Simulation summary

Calculations on In1 N2 Sc1 in P3m1 with SevenNet-l3i5 (machine-learned potential) yield a mean atomic volume of 15.0 Å3/atom.
With r2SCAN meta-GGA, we obtain for Ga1 Pt6 Ta1 in P4/mmm a ΔEf of -0.64 eV per atom.
With MACE-MPA-0 (machine-learned potential), we obtain for O5 Sc2 Si1 in Pnma a polycrystalline shear modulus in the Voigt-Reuss-Hill approximation of 55.43 GPa, a Young's modulus (Voigt–Reuss–Hill average) of 144.5 GPa, a polycrystalline Poisson's ratio ν (Hill average) of 0.304, a polycrystalline longitudinal elastic wave velocity vl of 7.921 km s⁻¹, a vt (polycrystal) of 4.205 km s⁻¹ and an elastic-constant Debye temperature TD of 593.3 K.
Calculations on Nb3W3Mo2 in Cmm2 (+1% uniaxial strain along [100]) with r2SCAN meta-GGA yield an average DOS within approximately ±0.2 eV of the Fermi level of 0.561 states/eV per atom, an energy relative to the unstrained structure of 1.626 meV per atom and a σ (uniaxial, tension positive) of 3.258 GPa.
Calculations on Al2 B3 N5 in I-4m2 with r2SCAN meta-GGA yield a mean atomic volume of 7.6 Å3/atom.
Calculations on As2 Ba1 Li4 in R-3m (using the BaLi4Sb2 cell parameters) with DFT-LDA (remark: doubtful) yield an electron band mass of 0.39 m0.
With mBEEF, we obtain for As2 Bi1 Ca4 Cd2 Sb1 in Cm (remark: doubtful: it includes the strain energy of another functional's geometry) a ΔEf of -0.92 eV per atom.
With PBE0, we obtain for Cu3 K2 P2 Rb1 in R-3m (uniaxial strain ε = +1.5% along [11-20]) a computed band-gap energy of 2.80 eV.